Simulation summary

Within mTASK, MgHgZnSe3 [P3m1] is found to have a calculated lowest direct bandgap of 1.491 eV.